First-principles data

[OFR2] cobalt(III) selenide, (0001) surface slab, ca. 10 Å thick, outermost cobalt exchanged for iron (remark: doubtful: the cells may differ in a second way, such as a distortion that only some of them made, so their differences needn't come from the stated change): density of states N(E) averaged over approximately EF ± 0.2 eV = 0.465 states/eV per atom
[r2SCAN] CaCo2Si2N [I4/mmm, #139]: density of states N(E) averaged over approximately EF ± 0.2 eV = 0.581 states/eV per atom
[HSE06] Pd2AgCu3, (101) surface slab, parent-cubic {310} orientation, with a thickness of about 8 Å: density of states N(E) averaged over approximately EF ± 0.2 eV = 0.202 states/eV per atom
[HSE06] Sc2Hf2Zr (10-11) surface [R-3m, #166], 8.2 Å thin film: density of states N(E) averaged over approximately EF ± 0.2 eV = 1.024 states/eV per atom